{"formula": "BeZnS2", "case": "(010)-oriented film, approximately 12 Å in thickness, {10-10}-oriented with respect to the parent hexagonal axes", "xc": "HSE06", "calculated band gap Eg [eV]": 4.26}
{"formula": "monoclinic Ag4Hg2SiGeSe4Te4", "sg": "C2", "xc": "HSE06", "calculated band gap Eg [eV]": 0.95}
{"formula": "rhombohedral BaMgAgGa", "sg": "R3m", "case": "(11-20) surface, film 9.4 angstroms in thickness", "xc": "LDA", "calculated band gap Eg [eV]": 0.00}
{"formula": "molybdenum monoboride (MoB)", "case": "(100)-oriented film, ca. 8 Å thick, outermost molybdenum exchanged for tungsten", "xc": "PBEsol", "calculated band gap Eg [eV]": 0.00}
{"formula": "tetragonal Au2AgAl", "sg": "P4/mmm", "case": "(110) surface, film 8.7 angstroms in thickness", "xc": "r2SCAN", "calculated band gap Eg [eV]": 0.00}
{"formula": "monoclinic InGaNb2O8", "sg": "P2", "xc": "HSE06", "calculated band gap Eg [eV]": 4.72}
{"formula": "YPSe4", "sg": "P-1", "case": "sheet, 2 layers", "xc": "HSE06+D3(BJ)", "calculated band gap Eg [eV]": 2.16}
{"formula": "monoclinic CdSn2O2Br2", "sg": "C2/m", "case": "nanosheet, number of layers: 2", "xc": "HSE06", "calculated band gap Eg [eV]": 2.97}
{"formula": "rhombohedral iridium trifluoride (IrF3)", "sg": "R-3c", "case": "(11-20) surface, film 4.9 angstroms in thickness", "xc": "r2SCAN", "calculated band gap Eg [eV]": 0.71}
{"formula": "TaV3Ga2C2", "sg": "P3m1", "case": "(11-20) surface, 5.9 Å film", "xc": "HSE06", "calculated band gap Eg [eV]": 0.00}
{"formula": "orthorhombic RbKC2", "sg": "Pnma", "case": "(010) surface, film 14.3 angstroms in thickness", "xc": "HISS", "calculated band gap Eg [eV]": 4.11}
{"formula": "RhPt2Bi4", "sg": "C2/m", "xc": "PBEsol", "calculated band gap Eg [eV]": 0.00}
{"formula": "trigonal In2AlN3", "sg": "P-3m1", "case": "(11-20) surface, film 7.9 angstroms in thickness", "xc": "HSE06", "calculated band gap Eg [eV]": 0.00}
{"formula": "monoclinic silver sulfite (Ag2SO3)", "sg": "P21/c", "case": "(001) surface, film 4.7 angstroms in thickness", "xc": "r2SCAN+D4", "calculated band gap Eg [eV]": 2.75, "observed": "bulk Ag2SO3 (P21/c): optical gap = 3.31 eV (powder, UV-vis diffuse reflectance)"}
{"formula": "Cu8Sb", "case": "(110)-oriented film, ca. 11 Å thick, outermost copper exchanged for manganese", "xc": "HSE06", "calculated band gap Eg [eV]": 0.00}
{"formula": "orthorhombic aluminum niobate (AlNbO4)", "sg": "P21212", "case": "(010) surface, film 9.9 angstroms in thickness", "xc": "r2SCAN", "calculated band gap Eg [eV]": 2.77}
{"formula": "La3Rh4Ga2", "sg": "C2/m", "case": "(010) surface, 8.4 Å film", "xc": "r2SCAN", "calculated band gap Eg [eV]": 0.00}
{"formula": "orthorhombic Sc2Co2Si", "sg": "Immm", "case": "(100) surface, film 5.6 angstroms in thickness", "xc": "HSE06", "calculated band gap Eg [eV]": 0.00}
{"formula": "orthorhombic CdNbVO6", "sg": "Amm2", "xc": "SCAN", "calculated band gap Eg [eV]": 2.78}
{"formula": "trigonal SrAl2Ge2O8", "sg": "P-3", "xc": "sX-LDA", "calculated band gap Eg [eV]": 5.45}
{"formula": "rhombohedral ScCu4P2", "sg": "R-3m", "case": "(11-20) surface, film 3.9 angstroms in thickness", "xc": "HSE06", "calculated band gap Eg [eV]": 0.00}
{"formula": "Ni6BSn2", "sg": "Fm-3m", "case": "(111) surface, 17.4 Å film", "xc": "PBEsol", "calculated band gap Eg [eV]": 0.00}
{"formula": "tetragonal VPdAu", "sg": "I4mm", "xc": "PBEsol", "calculated band gap Eg [eV]": 0.00}
{"formula": "Na2InRhSe4", "sg": "P2/m", "xc": "DSH", "calculated band gap Eg [eV]": 1.56}